Calculated properties

We ran PBE on B2 ZnAu (space group Pm-3m, no. 221) (remark: doubtful) and found that its mean Fermi velocity is 16.09 10⁵ m/s.

Experimentally, GaP (zincblende, F-43m) at ambient pressure has a smallest direct gap of 2.78 eV (300 K, at zone centre). When zinc-blende gallium(III) phosphide (at 0.5 gigapascals) is calculated with GW (G₀W₀@PBEsol), the computed smallest direct gap is 2.787 eV.

We ran GW (G₀W₀@PBE) on ordered Ga0.5Al0.5N (space group P3m1, no. 156) ((0001) plane strained biaxially by +3%) and found that its computed smallest direct gap is 3.817 eV.

Measurements on InP (F-43m) at ambient pressure find a hole mass of 0.6 m_e (298 K, density-of-states). We ran PBEsol+D3(BJ) on cubic indium(III) phosphide (space group F-43m, no. 216) (at 8 gigapascals) and found that its hole mass (harmonic mean over directions) is 0.181 m_e.